Calculated properties

LDA run on triclinic Mg2Zn2Si4P5N3 (space group P1) (remark: doubtful: it includes the strain energy of another functional's geometry) finished: energy of mixing from MgZnSi2N4 and MgZnSi2P4 in the P21 structure = 108.7 meV/atom
r²SCAN+D3(BJ) run on orthorhombic Cu2WP2Cl2 (space group Fmm2) finished: lattice constant a = 7.473 Å, lattice constant b = 7.946 Å, lattice constant c = 10.26 Å, density = 4.840 g/cm³, mean distance to the nearest neighbour = 2.264 Å, mean spacing of the layers = 5.128 Å
GGA-PBEsol run on monoclinic Ge3SiO8 (space group P2/m), substitutional N impurity at the O site (NO) (site 3 of 4), dopant: N, 3.12% finished: net spin moment of the cell = 1 μB, largest spin moment on one atom = 0.529 μB
GGA-PBE run on monoclinic zirconium titanate(001) surface (space group P2/c), 10.3 Å thick film finished: mean distance to the nearest neighbour = 1.939 Å, distance between the film's outermost nuclei = 8.778 Å, shortest distance between two atoms = 1.793 Å